Simulation summary

Task: estimate the PET-OMat-S (machine-learned potential) result for monoclinic Cs₂S₄Sn₂Sr (C2/m).
Answer: Hill shear modulus 6.78 GPa, E_Hill 18.18 GPa, Hill-averaged Poisson ratio 0.340, polycrystalline longitudinal elastic wave velocity vl 2.661 km/s, transverse wave speed cT in a polycrystalline solid 1.311 km/s and ΘD (elastic) 135.8 K

Q: What does HSE06 give for the (112̄0) surface of rhombohedral O₃OsTl (R3̄) (5.4 Å slab)?
A: The electron affinity is 3.28 eV.